crystal	symmetry	case	theory	remark	result
NbSi4C3Ge2	P3m1	pressure: 12 GPa	WC	-	N(E) within ~0.2 eV of E_F 0.344 states/eV per atom
AlB5N6	R3	-	PW91	-	calculated smallest direct gap 5.666 eV
SiC	Cm	under uniaxial strain of +1.6% in the [010] direction, other dimensions fixed	Tersoff (force field)	doubtful: it relaxed to a cell whose proportions differ from the given one's by over 8%	ΔE vs. the undeformed cell 2.664 meV atom⁻¹; tension-positive uniaxial stress 4.695 GPa
Ta2MoC3	I4/mmm	-	PET-OMat-S (machine-learned potential)	-	second-order elastic constant C44 140.0 GPa